a collision-limit estimate on r2SCAN-D4//PBE0-D3(BJ) run on the gas-phase reaction Ta(tBu)F4 → TaF4 + tBu (remark: not checked against measurements) finished: upper bound on log10(k∞/s⁻¹) at 200 °C = -5.7, upper bound on log10(k∞/s⁻¹) at 300 °C = -1.3, upper bound on log10(k∞/s⁻¹) at 400 °C = 1.8
ωB97M-V/SMD//B3LYP-D4 with 12 explicit outer waters run on aqueous [WO2(C3H2O4)(OH)2]²⁻, octahedral, singlet, ligand bound by 2 carboxyl O; ligand, in any protonation state: malonate finished: Σq_IAO(outer H2O) = -0.34 e
r2SCAN ΔSCF on r2SCAN+rVV10 geometries run on α-cristobalite SiO2(101) with 4.9 Q³ silanols/nm², Mg atom (in HMgO; bonded to O, and to 3 O of the surface) of the adsorbed product of the step O-Mg(C5H5)* + H2O → O-Mg(OH)* + CpH (earlier: MgCp2 binds at O-H and loses Cp as CpH), coverage = 0.61/nm2 (remark: its lab check passed, but had no case like this; its calibration, in a metal, may not carry over; the product may have lower forms) finished: Mg 2p3/2 XPS binding energy referred to the vacuum level of the surface before adsorption and calibrated to a single measured peak = 56.68 eV
r2SCAN+rVV10 run on α-AlF3(01-12) carrying one AlF3 adspecies, added Al atom (originally bonded to 5 F) carrying 3 H (the surface has 3 F fewer), 1.92 nm² surface cell finished: Bader net atomic charge (NAC) of Al = 2.45 e, Q_Bader(ligands, total) = -2.27 e, outward relaxation of the Al atom = -0.06 angstrom, smallest bond length linking the aluminum atom to the surface = 1.86 angstrom, number of remaining Al–surface bonds = 2
PBEsol ΔSCF on r2SCAN+rVV10 geometries run on bare a-InGaZnO4 surface, surface Zn atom (bonded to 3 O, and to O of the adsorbate; 1.6 Å below the adsorbate-free surface's top heavy atom) beside adsorbed atomic O, coverage = 0.86/nm2 (remark: its lab check passed, but had no case like this; one small patch, and a learned potential made the glass; its calibration, in a metal, may not carry over; a bond of the surface opens) finished: Zn 2p3/2 XPS binding energy referred to the vacuum level of the surface before adsorption and calibrated to a single measured peak = 1027.78 eV
rev-vdW-DF2 run on SiH(ads) on CoSi2(110), mixed Co–Si termination, surface cell area 1.21 nm² (remark: at best metastable in rev-vdW-DF2) finished: work function for an areal density of 12.4 adsorbates per nm² = 4.52 eV, average Bader charge per adsorbate at a coverage of 12.4 nm⁻² = 0.07 e, work function for an areal density of 13.2 adsorbates per nm² = 4.54 eV, average Bader charge per adsorbate at a coverage of 13.2 nm⁻² = 0.09 e, work function for an areal density of 14.0 adsorbates per nm² = 4.58 eV, average Bader charge per adsorbate at a coverage of 14.0 nm⁻² = 0.08 e
RPBE//rev-vdW-DF2 run on HCO(ads) on Ru(0001) with an initial EtCp coverage of 1.9 per nm², surface cell area 1.59 nm² (remark: the same calculation in rev-vdW-DF2 missed its lab check on clean surfaces; an adsorbed state may be short-lived; the clean surface's cell may differ in width) finished: E_ads − E_ads(clean surface), positive if weaker = 0.47 eV
transition-state theory on r2SCAN+rVV10 run on Si(001)-(2×1) with all other surface sites capped by H, reaction SbH3(g) → SbH2* + H* (dissociative adsorption; SbH2 goes to the Ge atom and H to the Si atom) at the two atoms of one dimer (bare Si and bare Ge), 2.36 nm² surface cell (remark: this method missed its lab check on barriers) finished: log10 of the rate constant in s⁻¹ from the adsorbed state at 1000 °C = 10.8